Simulation summary

* iron(III) tantalate (FeTaO<sub>4</sub>) (C2/m, No. 12): DFT-HSE06 largest spin moment on one atom 4.246 μB, median energy of the optical transitions 8.945 eV; vs lab value: FeTaO4 (P42/mnm): ordered moment 2.96 μB (for Fe, 77 K)
* MgZn2S3 (Cmc21), (100) surface, 11.6 Å film: PBEsol+U electron affinity 3.63 eV
* strontium pyroantimonate (Sr<sub>2</sub>Sb<sub>2</sub>O<sub>7</sub>) (Cmcm, No. 63): DFT-r2SCAN lattice constant a 3.953 Å, lattice constant b 27.45 Å, lattice constant c 5.689 Å, density 5.711 g/cm³, mean distance to the nearest neighbour 2.048 Å, mean distance from Sr to its 6 nearest neighbours 2.580 Å
* Sr<sub>2</sub>CrNbO<sub>6</sub> (strontium chromium niobium oxide) (C2/m, No. 12), neutral native O interstitial, 30-atom cell, from the pure elements: r²SCAN+rVV10 (remark: not the ground state; doubtful: it includes the strain energy of another functional's geometry) defect formation energy 1.51 eV
* MgCuMn3O8 (C2/m), Bi substituting for Mn (site 1 of 2), 1 in 6: DFT-PBEsol (remark: doubtful) substitution energy 0.66 eV
* Co<sub>2</sub>Pt<sub>3</sub>Ni<sub>4</sub> intermetallic (C2/m, No. 12), (001) facet, 11.1 Å film: r²SCAN+rVV10 net moment 0.94 μB/atom
* Y3IrAu2In3 (P-62m), (10-10) surface, 13.2 Å film: SevenNet-0 (machine-learned potential) surface energy 0.81 J/m2
* NbW3Mo (Fmm2), (010) surface, 4.5 Å film: r²SCAN+SOC (remark: doubtful: it includes the strain energy of another functional's geometry) surface energy 3.11 J/m2
* Ti<sub>4</sub>MoCu<sub>3</sub> intermetallic (P4/mmm, No. 123): DFT-r2SCAN density of states within about 0.4 eV of the Fermi level 0.862 states/eV per atom, spin polarisation near the Fermi level 4.74 %, largest spin moment on one atom 0.765 μB
* Co<sub>2</sub>PtSi<sub>2</sub> (cobalt platinum silicide) (P4/mbm, No. 127), (100) facet, 6.6 Å film: DFT-PBEsol surface energy 2.24 J/m2
* Sc<sub>4</sub>AgCu<sub>2</sub>Ga intermetallic (R-3m, No. 166), Pd dopant on an Ag site, 1 in 4: MS-B86bl density of states within about 0.4 eV of the Fermi level 0.703 states/eV per atom
* Sc<sub>5</sub>Ga<sub>3</sub> intermetallic (C2/m, No. 12), Ge dopant on a Ga site (site 2 of 2), 1 in 12: DFT-PBEsol lattice constant a 7.974 Å, lattice constant b 13.83 Å, lattice constant c 5.867 Å, mean distance from the doped site to its 9 nearest neighbours 2.903 Å, change in volume per atom -0.238 %
* EuIn<sub>4</sub> intermetallic, (110)-cut slab, about 9 Å thick, with Sn for the outermost In: HISS net moment 1.43 μB/atom
* KGeVCl6 (P312), neutral Cl interstitial, 27-atom cell, from the pure elements: vdW-DF-C09 (remark: doubtful: it includes the strain energy of another functional's geometry) defect formation energy -1.36 eV
* ordered Hf<sub>0.5</sub>Ti<sub>0.5</sub>Ir<sub>2</sub>Zn (P4/mmm, No. 123), neutral Zn vacancy (site 1 of 2), 32-atom cell, from the pure elements: PET-MAD-S 1.6 (machine-learned potential) defect formation energy 1.90 eV
* ordered Sn<sub>0.5</sub>Ge<sub>0.5</sub>Se<sub>0.125</sub>S<sub>0.125</sub>Te<sub>0.75</sub> (P-1, No. 2): SevenNet-0 (machine-learned potential) bulk modulus 42 GPa
* Sr<sub>2</sub>CuOsO<sub>6</sub> (strontium copper osmium oxide) (I4/m, No. 87), (100) facet, 5.3 Å film: r²SCAN+D3(BJ)-ATM largest spin moment on one atom 0.416 μB
* NbSi<sub>7</sub>N<sub>8</sub>O<sub>4</sub> (P1, No. 1), middle pair: DFT-r2SCAN (remark: doubtful: the cell isn't fully relaxed) net spin moment of the cell 2 μB, largest spin moment on one atom 0.484 μB, interaction energy of the pair (negative for attraction) -0.364 eV
* Ti3TaCoAl5 (P4mm), (110) surface, 4.0 Å film: r²SCAN+rVV10 (remark: doubtful: it includes the strain energy of another functional's geometry) surface energy 1.98 J/m2
* TiCuAl<sub>4</sub> intermetallic (I4/mmm, No. 139), Ge dopant on an Al site, 25% Ge: MS2 density of states within about 0.4 eV of the Fermi level 0.471 states/eV per atom
* Au<sub>4</sub>Ag<sub>3</sub>Sn<sub>2</sub> intermetallic (C2/m, No. 12): MACE-MPA-0 (machine-learned potential) shear modulus (Hill average) 8.18 GPa, Young's modulus (Hill average) 23.74 GPa, Poisson's ratio (Hill average) 0.452, longitudinal speed of sound in a polycrystal 2.687 km/s, transverse speed of sound in a polycrystal 0.798 km/s, elastic Debye temperature 100.8 K
* ordered Hf<sub>0.5</sub>Zr<sub>0.5</sub>Ir<sub>2</sub>Zn (P4/mmm, No. 123), neutral Hf-on-Zr antisite defect, 32-atom cell: r²SCAN+SOC (remark: doubtful) density of states within about 0.4 eV of the Fermi level 0.174 states/eV per atom
* Ti<sub>2</sub>NbIn intermetallic (Fm-3m, No. 225), (110) facet, 4.6 Å film: DFT-r2SCAN density of states within about 0.2 eV of the Fermi level 1.247 states/eV per atom
* SnMgKCsS<sub>4</sub> (I222, No. 23): PBE0-1/3 energy of mixing from Cs2MgSnS4 and K2MgSnS4 in the I-42m structure 9.783 meV/atom